Task: estimate the r2SCAN+U result for KCeP4O12 in P21/c.
Answer: electron DOS effective mass 27 m0, effective density of states at the conduction band edge at 300 K 3.5e+21 per cm³, energy offset of the next same-spin conduction band 0.00 eV, energy separation to the opposite-spin conduction band minimum 0.89 eV, hole DOS mass m_dh 24 m0 and valence band effective density of states N_v at 300 K 2.9e+21 per cm³